Crystal  Symmetry  Theory  mh* (harmonic average over directions) [mₑ]
SrPbHf2O6  Imm2, #44  MN15-L  1.609